Simulation summary

Cd$_{3}$Ga$_{2}$SnO$_{8}$ (Cm) (biaxially strained by -2% in the (100) plane) was studied in DFT (PBE), where its a-axis lattice constant equals 18.71 angstrom, its cell parameter along the b axis equals 3.332 angstrom, its c-axis length equals 5.924 angstrom, its mass density equals 6.555 g/cm3, its mean nearest-neighbour distance equals 2.047 angstrom and its shortest Cd–neighbor distance in the first coordination shell equals 2.163 angstrom.